We ran r²SCAN on Bi substituting for As (next to 1 Al and 3 Ga) in Ga5Al3As8 (P-4m2) (1 in 32) and found that its substitution energy E_sub is 1.4 eV. When Co substituting for Ir in Sr2CaIr (Pnma) (1 in 8) is calculated with HSE06, the density of states within about 0.4 eV of the Fermi energy is 0.454 states/eV per atom. We ran HSE06 on cubic HfMgPdPt (F-43m) and found that its density of states within about 0.2 eV of the Fermi energy is 0.428 states/eV per atom and its ⟨v_F⟩ is 7.475 10⁵ m/s. When the (110) surface plane of orthorhombic Pt3Si4Zr2 (Cmce) (7.6 Å film) is calculated with LDA, the workfunction is 4.6 eV.